According to PBEsol, S8 Sn2 Ti1 V1 in No. 12 has an E$_{f}$ of -0.71 eV atom⁻¹.
At the PBE+U level, Ga1 Mn3 Na2 O8 in No. 15 shows an E$_{f}$ of -1.99 eV atom⁻¹.
According to r2SCAN, ScGaO3 in R32 (R32 order with 12% unlike pairs) (remark: doubtful: it includes the strain energy of another functional's geometry) has an E$_{f}$ of -2.95 eV atom⁻¹.
At the MACE-MPA-0 (machine-learned potential) level, In4CN3 in Pm-3m shows an E$_{f}$ of 0.53 eV atom⁻¹.
At the LDA level, Nb1 S2 Se2 W1 in No. 156 shows an E$_{f}$ of -0.95 eV atom⁻¹.
According to optB86b-vdW, F1 N2 Rb1 W1 in No. 123 has an E$_{f}$ of -0.91 eV atom⁻¹.
At the PBE level, Si2 Ti1 W1 in No. 6 (remark: doubtful: it includes the strain energy of another functional's geometry) shows an E$_{f}$ of -0.37 eV atom⁻¹.
According to PET-OMat-S (machine-learned potential), HfSi2CGe2 in P3m1 has an E$_{f}$ of 0.18 eV atom⁻¹.
At the LDA level, Ca2BiCl in P3m1 (remark: doubtful: it includes the strain energy of another functional's geometry) shows an E$_{f}$ of -1.48 eV atom⁻¹.
Experiment gives CuCl2 (monoclinic, C2/m) a formation enthalpy of -216 kJ/mol. At the PET-OMat-S (machine-learned potential) level, cupric chloride (CuCl$_{2}$) in No. 225 (remark: doubtful: it includes the strain energy of another functional's geometry) shows an E$_{f}$ of -0.20 eV atom⁻¹.
At the PBE level, P1 W2 in No. 141 shows an E$_{f}$ of 0.45 eV atom⁻¹.
At the rev-vdW-DF2 level, SnMoSe4 in P-6m2 shows an E$_{f}$ of -0.28 eV atom⁻¹.
At the PBE level, Co1 Cu1 Ti2 in No. 123 (remark: doubtful: it includes the strain energy of another functional's geometry) shows an E$_{f}$ of -0.19 eV atom⁻¹.
According to PBE+U, Na1 Ni1 O8 W2 in No. 164 has an E$_{f}$ of -1.81 eV atom⁻¹.
According to r2SCAN, Ag1 Mo1 in No. 221 has an E$_{f}$ of 1.05 eV atom⁻¹.
According to r2SCAN, As2 Na1 Sn2 in No. 166 has an E$_{f}$ of -0.32 eV atom⁻¹.